- hydroxylated monoclinic HfO2(001), with 7.6 bridging OH per nm², after replacing 7.6 OH per nm² by Br, 1.05 nm² cell: r²SCAN+rVV10 ⟨q$_{Bader}$⟩, added Br, CN_Hf = 2 -0.63 e, d(Br-Hf), mean for added Br bonded to 2 Hf 2.776 angstrom
- gas-phase reaction SeH(tBu) → SeH2 + Me2C=CH2: ωB97M(2)//PBE0-D3(BJ) (remark: not checked against measurements; the program warned about an electronic state) Δ‡H at 298 K (one step) 236.4 kJ/mol
- H interstitial in amorphous InGaZnO$_4$ (cooling rate 3 K/ps), simulation cell of 168 atoms, sample ID 7: DD-PBE0 (remark: a learned potential made the glass; not checked against measurements) charge transition level ε(+1/-1) below the CBM using the lowest-energy site of each charge state (-1 state restricted to the hydride) -0.33 eV, E$_C$ − ε(+1/-1) with each charge state at its lowest-energy site -0.07 eV
- N$_2$H$_4$(ads) → NH$_2$NH(ads) + H(ads) on Ir(111) at a F precoverage of 13.6 nm⁻², surface cell area 1.03 nm²: harmonic transition-state theory on r²SCAN+rVV10//rev-vdW-DF2 (remark: the same calculation in rev-vdW-DF2 missed its lab check on clean surfaces' barriers; any barrier to entering the layer is left out) log10 of the reactive sticking coefficient at 300 °C, neglecting site blocking by the layer 0.0